First-principles data

## monoclinic C₂H₆Cd in P2₁/c
r2SCAN+SOC results
remark: doubtful: it includes the strain energy of another functional's geometry
ΔEf: -0.05 eV/atom